Calculated properties

crystal	case	theory	remark	result
C in place of Si at the interface of Pt2Si(001) on Si(001)	1.69×10¹⁴ per cm²	DFT-HSE06	another sort of site lies lower; the contact is strongly strained; a lone dopant may differ; an idealized interface; the same calculation in r2SCAN failed its lab check	energy relative to the main interface site (in place of Si, in the interior of Si) 0.36 eV; energy relative to the main interface site (in place of Si, in the third atomic layer of Si) 0.00 eV; energy relative to the main interface site (in place of Si, in the interior of Pt2Si) 4.08 eV
Si(111)/Ti₅Si₃(0001) heterointerface with Sn atoms occupying Si sites	1.95×10¹⁴/cm²	DFT-HSE06	another sort of site lies lower; the contact is strongly strained; a lone dopant may differ; an idealized interface; the same calculation in r2SCAN failed its lab check	energy relative to the main interface site (in place of Si, in the interior of Si) 0.72 eV; energy relative to the main interface site (in place of Si, in the third atomic layer of Si) 0.49 eV; energy relative to the main interface site (in place of Si, in the second atomic layer of Si) 0.00 eV; energy relative to the main interface site (in place of Si, in the interior of Ti5Si3) 1.03 eV
Sb in place of Si at the interface of ZrSi2(010) on Si(001)	1.69×10¹⁴ per cm²	DFT-HSE06	the contact is strongly strained; an idealized interface; the same calculation in r2SCAN failed its lab check	energy relative to the main interface site (in place of Si, in the interior of Si) 0.82 eV; energy relative to the main interface site (in place of Si, in the third atomic layer of Si) 0.51 eV; energy relative to the main interface site (in place of Si, in the second atomic layer of ZrSi2) 0.00 eV; energy relative to the main interface site (in place of Si, in the interior of ZrSi2) -0.32 eV
Ge(001)/NiGe(212) heterointerface with Si atoms occupying Ge sites	1.55×10¹⁴/cm²	DFT-r2SCAN	the contact is strongly strained; an idealized interface; this method failed its lab check	energy relative to the main interface site (in place of Ge, in the interior of Ge) 0.41 eV; energy relative to the main interface site (in place of Ge, in the seventh atomic layer of Ge) 0.40 eV; energy relative to the main interface site (in place of Ge, in the third atomic layer of Ge) 0.40 eV; energy relative to the main interface site (in place of Ge, in the first atomic layer of Ge) 0.27 eV; energy relative to the main interface site (in place of Ge, in the second atomic layer of NiGe) 0.00 eV; energy relative to the main interface site (in place of Ge, in the third atomic layer of NiGe) 0.05 eV
Sc impurity on the Ti site at the interface between C54-phase TiSi₂(311) and Si(111)	1.3×10¹⁴/cm²	DFT-r2SCAN	the contact is strongly strained; an idealized interface; this method failed its lab check	energy relative to the main interface site (as an interstitial, in the interior of Si) 3.14 eV; energy relative to the main interface site (in place of Ti, in the first atomic layer of C54-TiSi2) 0.00 eV; energy relative to the main interface site (in place of Ti, in the interior of C54-TiSi2) 0.62 eV
Sb substituting for Si at the Si(110)/SiO₂ interface (graded model)	1.59×10¹⁴/cm²	DFT-HSE06	another sort of site lies lower; a nearly equal site gives another shift; energies inside the oxide are probably several eV too high; an idealized interface; this method failed its lab check	energy relative to the main interface site (in place of Si, in the interior of Si) 0.09 eV; energy relative to the main interface site (in place of Si, in the second atomic layer of Si) 0.00 eV; energy relative to the main interface site (in place of O, in the interface) -0.07 eV; energy relative to the main interface site (in place of Si, in the interior of SiO2) 5.50 eV
N in place of Si at the interface of CoSi2(001) on Si(001), sevenfold	1.69×10¹⁴ per cm²	DFT-HSE06	another sort of site lies lower; the contact is strongly strained; a lone dopant may differ; an idealized interface; the same calculation in r2SCAN failed its lab check	energy relative to the main interface site (in place of Si, in the third atomic layer of Si) 0.00 eV; energy relative to the main interface site (in place of Si, in the first atomic layer of Si) -0.01 eV; energy relative to the main interface site (in place of Co, in the interface) -1.97 eV; energy relative to the main interface site (in place of Si, in the interior of CoSi2) 2.93 eV
Sn_Si at the NiSi₂(110)/Si(110) interface	1.59×10¹⁴/cm²	DFT-r2SCAN	an idealized interface; this method failed its lab check	energy relative to the main interface site (in place of Si, in the interior of NiSi2) 0.82 eV
NiSi₀.₅Ge₀.₅(10-1)/Si₀.₅Ge₀.₅(111) interface with B substituted for Ge or Si	1.88×10¹⁴/cm²	DFT-HSE06	an idealized interface; the same calculation in r2SCAN failed its lab check	energy relative to the main interface site (in place of Si, in the interior of Si0.5Ge0.5) 0.77 eV; energy relative to the main interface site (in place of Si, in the third atomic layer of Si0.5Ge0.5) 0.42 eV; energy relative to the main interface site (in place of Ge, in the first atomic layer of Si0.5Ge0.5) 0.00 eV; energy relative to the main interface site (in place of Ge, in the interior of NiSi0.5Ge0.5) 1.15 eV
Ge/Si(001) heterojunction with O incorporated interstitially at the interface	1.69×10¹⁴/cm²	DFT-r2SCAN	a nearly equal site gives another shift	energy relative to the main interface site (as an interstitial, in the interior of Si) 0.06 eV; energy relative to the main interface site (as an interstitial, in the interface) 0.00 eV; energy relative to the main interface site (as an interstitial, in the interior of Ge) 1.67 eV
Er dopant on the interfacial Ni site of the NiSi(010)/Si(001) contact	sheet concentration of 1.69×10¹⁴ atoms/cm²	DFT-HSE06	another sort of site lies lower; a lone dopant may differ; an idealized interface; the same calculation in r2SCAN failed its lab check	energy relative to the main interface site (in place of Ni, in the second atomic layer of NiSi) 0.00 eV; energy relative to the main interface site (in place of Si, in the third atomic layer of NiSi) -0.60 eV; energy relative to the main interface site (in place of Ni, in the interior of NiSi) 2.11 eV
B_Si at the TiC(111)/4H-SiC(0001) interface	3.05×10¹⁴/cm²	DFT-r2SCAN	a lone dopant may differ; an idealized interface; this method failed its lab check on Si and Ge	energy relative to the main interface site (in place of Si, in the interior of 4H-SiC) 1.87 eV; energy relative to the main interface site (in place of Si, in the fifth atomic layer of 4H-SiC) 1.42 eV; energy relative to the main interface site (in place of Si, in the third atomic layer of 4H-SiC) 1.01 eV; energy relative to the main interface site (in place of Si, in the first atomic layer of 4H-SiC) 0.00 eV
Ti₅Si₃(0001)/Si₀.₅Ge₀.₅(111) interface with C substituted for Ge or Si	1.88×10¹⁴/cm²	DFT-HSE06	another sort of site lies lower; the contact is strongly strained; a lone dopant may differ; an idealized interface; the same calculation in r2SCAN failed its lab check	energy relative to the main interface site (in place of Si, in the interior of Si0.5Ge0.5) 2.91 eV; energy relative to the main interface site (in place of Si, in the third atomic layer of Si0.5Ge0.5) 2.62 eV; energy relative to the main interface site (in place of Si, in the second atomic layer of Ti5Si3) 0.00 eV; energy relative to the main interface site (in place of Si, in the interior of Ti5Si3) 3.54 eV
aluminum replacing silicon at the interface between type-A NiSi₂(111) and Si(111)	1.95×10¹⁴/cm²	DFT-r2SCAN	an idealized interface; this method failed its lab check	energy relative to the main interface site (in place of Si, in the interior of NiSi2) -0.43 eV
Te_Ge at the NiGe(001)/Ge(001) interface	1.03×10¹⁴/cm²	DFT-HSE06	the contact is strongly strained; an idealized interface; the same calculation in r2SCAN failed its lab check	energy relative to the main interface site (in place of Ge, in the interior of Ge) 2.56 eV; energy relative to the main interface site (in place of Ge, in the third atomic layer of Ge) 0.75 eV; energy relative to the main interface site (in place of Ge, in the first atomic layer of Ge) 0.10 eV; energy relative to the main interface site (in place of Ge, in the third atomic layer of NiGe) 0.00 eV; energy relative to the main interface site (in place of Ge, in the interior of NiGe) 1.28 eV
B substituting for Si at the Si(110)/SiO₂ interface (graded model)	1.59×10¹⁴/cm²	DFT-r2SCAN	a nearly equal site gives another shift; energies inside the insulator are largely the cost of charging the slab; an idealized interface; this method failed its lab check	energy relative to the main interface site (in place of Si, in the interior of Si) 0.11 eV; energy relative to the main interface site (in place of Si, in the fifth atomic layer of Si) 0.10 eV; energy relative to the main interface site (in place of Si, in the second atomic layer of Si) 0.00 eV; energy relative to the main interface site (in place of Si, in the first atomic layer of Si) 0.08 eV; energy relative to the main interface site (in place of Si, in the interior of SiO2) 2.99 eV; energy relative to the main interface site (in place of O, in the interior of SiO2) 2.61 eV
P in place of Si at the interface of Sc3Si5(11-20) on Si(001)	1.12×10¹⁴ per cm²	DFT-r2SCAN	an idealized interface; this method failed its lab check	energy relative to the main interface site (in place of Si, in the interior of Si) 1.21 eV; energy relative to the main interface site (in place of Si, in the seventh atomic layer of Si) 1.17 eV; energy relative to the main interface site (in place of Si, in the third atomic layer of Si) 0.77 eV; energy relative to the main interface site (in place of Si, in the first atomic layer of Si) 0.40 eV; energy relative to the main interface site (in place of Si, in the first atomic layer of Sc3Si5) 0.22 eV; energy relative to the main interface site (in place of Si, in the third atomic layer of Sc3Si5) 0.00 eV
TiN(001)/In₀.₅Ga₀.₅As(001) interface with W substituted for Ti	1.44×10¹⁴/cm²	DFT-HSE06	the contact is strongly strained; an idealized interface; the same calculation in r2SCAN failed its lab check on Si and Ge	energy relative to the main interface site (in place of Ti, in the first atomic layer of TiN) 0.00 eV; energy relative to the main interface site (in place of Ti, in the interior of TiN) 0.47 eV
zirconium impurity on the Ti site at the C49 TiSi₂(021)/Si(110) interface	1.19×10¹⁴/cm²	DFT-r2SCAN	the contact is strongly strained; an idealized interface; this method failed its lab check	energy relative to the main interface site (as an interstitial, in the interior of Si) 4.53 eV; energy relative to the main interface site (in place of Ti, in the third atomic layer of C49-TiSi2) 0.00 eV; energy relative to the main interface site (in place of Ti, in the interior of C49-TiSi2) 0.64 eV